DFT results

We ran r2SCAN+rVV10 on rev-vdW-DF2 geometries on an ordered monolayer of the carboxylic acid C8H8O2 (R-COOH → RCOO* + H*, R = benzyl, H* on a surface anion) on unmodified HfO2(001) in the monoclinic phase (areal density 3.79 nm⁻², 2-molecule supercell) (remark: not checked against measurements; the surface may rebuild to a lower form; includes a rearrangement of the surface) and found that its energy of reaction per attached molecule starting from the unfunctionalised substrate and the gas (negative if downhill) is -3.14 eV.
We ran PBE0-D3(BJ)/SMD//B3LYP-D4 on the aqueous cleavage of the In-N bond of InF2(H2O)-NHIn(OH)2(H2O) (a cluster model of InN) by water (3 further explicit waters, in pure water, hydrolysis) (remark: this method missed its lab check; the metal has fewer neighbors than in many solids, so may react far more easily than its film; the metal may hold too few waters; ωB97M-V's barriers on metals are below measured ones; forms with a further bridge, which can be much lower, were left out) and found that its ΔG‡(25 °C, largest rise from reactants or any earlier minimum) is 62.5 kJ/mol and its log10(k_Eyring/s⁻¹) per bond at 25 °C in pure water is 1.8.
When the band of the Si-O stretch of OH bonded to Si (mixed with the motion of the slab's own bonds; 3 modes per cell) at the reacting site after the step O-H* + HfI4 → O-HfI3* + HI on α-cristobalite SiO2(101) with 4.9 single silanols per nm² (1.6 nm² cell) is calculated with rev-vdW-DF2 (remark: the product may have lower forms), the bond length averaged over the stretching bonds is 1.635 Å.
When an O atom (of a hydroxyl; neighbours Zn at 1.98 Å (which has 4 O), Zn at 1.98 Å (4 O), Zn at 2.15 Å (5 O); H at 0.972 Å; 0.97 Å from the defect) at interstitial H (charge -1; as a hydroxyl; nearest metals Zn at 2.4 Å, Zn at 2.5 Å, Zn at 2.5 Å, Zn at 2.8 Å and Zn at 3.1 Å) in non-crystalline Ga-Zn oxide of metal composition Ga:Zn = 1:5 is calculated with HSE06 ΔSCF on r2SCAN geometries (remark: a learned potential made the glass; it may ionize in a larger cell; metals trap two of the electrons, and in HSE06 such forms are almost never as stable as charge +1; without the cell's charged background, about 0.2 eV higher per unit of positive charge), the XPS chemical shift ΔE_b of the O 1s level relative to its mean in the defect-free film is 1.10 eV.
When a threefold-coordinated C adatom in a hollow site, bonded to three Si and carrying a dangling bond, near SiO2 on the polar faces of 4H-SiC (model 3) (0.5 Å into the amorphous SiO2 from interface 1, the Si face, (0001), of 4H-SiC against SiO2, total charge 0, reaction: C• + H2 → C-H + H) is calculated with RPBE (remark: one path at one site in one model; the same calculation in HSE06 missed its lab check), the total-energy change from separated reactants to separated products is 0.06 eV.
We ran r2SCAN on interstitial hydrogen near the interface of SiO2 with Si0.5Ge0.5(001) pseudomorphically strained to Si (4.0 Å into the Si0.5Ge0.5 from interface 2, bonded to 2 Si at charge +1, bonded to 1 Si at charge -1, Fermi level at the VBM of Si0.5Ge0.5, against H2 molecules) (remark: one site in one model; not checked against measurements) and found that its E_f (q = 0) is 1.56 eV and its E_f (q = -1) is 1.55 eV.
When the reaction Al-N + HCl → Al-Cl + H-N of one molecule with one Al-N bond in amorphous Al3O3N (at one 1.89 Å bond picked as typical, with the attacked Al bonded to 2 O and 2 N, and the leaving N to 4 Al at angles of 95°, 105° and 127° to the bond) is calculated with PBE0-D3(BJ) on r2SCAN+rVV10 geometries (remark: a learned potential made the glass), the calculated E_g (Γ point, unreacted cell without the molecule) is 5.47 eV.
When the etch step HBr(g) → Br (on 1 In) + H (on 1 O) (HBr splitting its H-Br bond, starting over In and O) on fluorinated bixbyite In2O3(111) with 10.1 F/nm² (surface unit cell of 1.78 nm²) is calculated with RPBE//r2SCAN+rVV10 (remark: not checked against measurements; the surface has many forms, and lower ones may exist), the reaction energy from the separated reactants to the product is -0.33 eV.
We ran r2SCAN on ZnTe (F-43m) with N on 6.25% of the Te sites (1.1×10²¹ cm⁻³) (periodic array of neutral dopants, at the undoped r2SCAN+rVV10 lattice, no spin-orbit coupling) (remark: not checked against measurements) and found that its depth of the Fermi level below the VBM (pristine host, same hole density, compensating jellium) is 0.250 eV.
We ran ωB97M-V//ωB97X-D3(BJ) on the gas-phase oxidative addition Rh(Me-amd)(CO)2 + Cl2 → Rh(Me-amd)Cl2(CO)2 (Me-amd: N,N'-dimethylacetamidinate) (remark: this method missed its lab check on activation energies; spin-contaminated) and found that its enthalpy of activation at 298 K (singlet pathway, from separated reactants) is 23.2 kJ/mol.
We ran r2SCAN on r2SCAN+rVV10 geometries on substitutional Zr on the Al site at the 180° domain wall lying in the (21-30) plane of wurtzite AlN (array of kinks spaced 2.5 cells apart on an IDB*, wall moves as the kinks move, defect of charge +1, wall area 123 Å²/defect) (remark: not checked against measurements; uncorrected for its images' field, which can attract the wall) and found that its domain-wall binding energy of the defect (positive = bound) is 0.057 eV and its abs(ΔE) between the two domains is 0.000 eV.
When H_i near the a-HfO2/1L-WSe2 interface (0.4 Å into monolayer WSe2 from interface 2, bonded to 1 O in charge state +1 and to 1 Hf in charge state -1) is calculated with HSE06+D3(BJ) (remark: one site in one model; a metastable level; this method missed its lab check; includes rebonding), the vertical 0 → -1 transition level above the valence band maximum of monolayer WSe2 is 1.54 eV, the E(q = -1, geometry of q = 0) − E(q = -1, relaxed geometry) is 0.80 eV, the vertical -1 → 0 transition level above the valence band maximum of monolayer WSe2 is -0.22 eV, the E(q = 0, geometry of q = -1) − E(q = 0, relaxed geometry) is 0.96 eV and the total mass-weighted displacement, 0/-1 is 6.6 amu^½ Å.
We ran DD-r2SCAN on Mn incorporated on the B sublattice in boron nitride (F-43m) (M_tot = 4 μ_B at q = 0, M_tot = 5 μ_B at q = -1) (remark: such values missed their lab check) and found that its energy released on relaxing charge state 0 from the equilibrium geometry of charge state -1 to its own is 0.57 eV, its Huang–Rhys factor in charge state 0, starting from the geometry of charge state -1 is 5.3, its effective phonon frequency ħΩ for charge state 0 in the 0/-1 configuration coordinate diagram is 96 meV, its energy released on relaxing charge state -1 from the equilibrium geometry of charge state 0 to its own is 0.60 eV, its Huang–Rhys factor in charge state -1, starting from the geometry of charge state 0 is 5.5 and its effective phonon frequency ħΩ for charge state -1 in the 0/-1 configuration coordinate diagram is 99 meV.
When an O atom (in C5H2F6O2; bonded to H and C; accepting an H bond from O, donating an H bond to O) of reacted hexafluoroacetylacetone (enol) (turned into C5H3F6O3 (with OH from the slab, on Ge)) on Ge(100)-2×1 surface saturated with H–Ge–Ge–OH dimers, all oriented the same way within a row (0.78 nm⁻² coverage) is calculated with r2SCAN ΔSCF on r2SCAN+rVV10 geometries (remark: its lab check passed, but had no case like this; other products may be lower), the O 1s core-level binding energy (CLBE, from the surface's pre-adsorption vacuum level, aligned to one measured peak) is 538.32 eV.
We ran ωB97M-V/SMD//B3LYP-D4 on the aqueous cleavage of the B-N bond of B(NH2)2-NHB(NH2)2 (a cluster model of boron nitride) by water (3 further explicit waters, in pure water, associative path) (remark: this method missed its lab check) and found that its gas-phase electronic contribution to the activation free energy at 25 °C is 94.1 kJ/mol, its implicit-solvent correction to the activation free energy at 25 °C is -52.3 kJ/mol, its zero-point correction to the Gibbs free energy barrier at 25 °C is 8.7 kJ/mol, its thermal enthalpy term in the activation free energy at 25 °C is -3.6 kJ/mol and its entropic contribution (−TΔS‡) to the Gibbs free energy of activation at 25 °C is 50.0 kJ/mol.
We ran transition-state theory on RPBE//r2SCAN+rVV10 on the reaction CH3* → CH2* + H* (decomposition of an adsorbed fragment; the group's H moves to a surface Al atom that is two bonds from its site, and its C atom bonds to a surface As atom that is bonded to its site) at two bonded surface atoms (Al-CH3 and As-H) on (110) face of AlAs, otherwise bare (1.36 nm² surface cell) (remark: r2SCAN+rVV10 missed its lab check on barriers) and found that its log_10 of the elementary rate constant k in s⁻¹ for passage over the barrier at T = 400 °C is -9.0, its log_10 of the elementary rate constant k in s⁻¹ for passage over the barrier at T = 550 °C is -5.0 and its log_10 of the elementary rate constant k in s⁻¹ for passage over the barrier at T = 700 °C is -2.3.